First-principles data

| Crystal | Case | Method | Result |
|---|---|---|---|
| second intermediate in the aqueous cleavage of the Ti-N bond of TiF3-NH2 (a cluster model of the oxidised surface of a nitride of Ti) by H3PO4 | 3 further explicit waters, etchant at 1 mol/L, a path on which the metal first binds the new group; at this point: with the bond whole and a new group other than water on the metal | B3LYP-D4/C-PCM | Ti-N distance (bond to the leaving group) 2.218 Å |
| second transition state in the aqueous cleavage of the Ti-N bond of Ti(NH2)3-NHTi(NH2)3 (a cluster model of a nitrogen-rich nitride of Ti) by HO2⁻ (keeping its O-O bond) | 3 further explicit waters, etchant at 1 mol/L, a path on which the metal first binds the new group; at this point: H transfer | B3LYP-D4/C-PCM | Ti-N distance (bond to the leaving group) 2.166 Å; magnitude of the imaginary frequency 798 cm-1 |